First-principles data

Sc2C (11-20) in P-3m1, no. 164, 9.9 Å thick layer by hybrid DFT (HSE06) → computed band gap 0.0 eV
ZnTe, P_Zn, substituted fraction x = 1/16 by DFT (r2SCAN) → substitution energy 3.9 eV
RuBaP (101) in P4/nmm, no. 129, 14.9 Å thick layer by optB88-vdW → density of states within about 0.2 eV of the Fermi level 0.643 states/eV per atom
Ta6Mo5Co in Immm, neutral C interstitial, 24-atom cell, from the pure elements by DFT-PBEsol → defect formation energy 0.1 eV